DFT results

Task: estimate the HSE06+D3(BJ) result for monoclinic SbGaTe3 (space group P21/m, no. 11).
Answer: frequency of the lowest Γ-point optical mode (negative values denote imaginary frequencies) 17.75 cm⁻¹